Calculated properties

a-InGaZnO4 cooled at a rate of 3 × 10¹² K/s, O atom (bonded to 1 In, 1 Ga and 2 Zn; 3.71 Å from the defect) at interstitial H (charge +1; as a hydroxyl; nearest metals Ga at 2.3 Å, Ga at 2.6 Å, In at 2.8 Å, In at 3.1 Å and In at 3.1 Å); r²SCAN (remark: such values missed their lab check; a learned potential made the glass); ¹⁷O quadrupole coupling C_Q (eQV_zz/h) 4.86 MHz; η (EFG) 0.53
(101)-oriented alpha-cristobalite SiO2 with 4.9 Q3 Si-OH surface sites per nm², loss peak (mostly the O-H stretch of OH bonded to Si) in the infrared difference spectrum (after less before, reacting groups only, field normal to the surface, 20 cm-1 line width) of the step O-H* + GaMe3 → O-GaMe2* + CH4, cell area 1.6 nm²; r2SCAN+rVV10 (remark: such values missed their lab check in r2SCAN+rVV10; the product may have lower forms); harm. freq. 3773 cm-1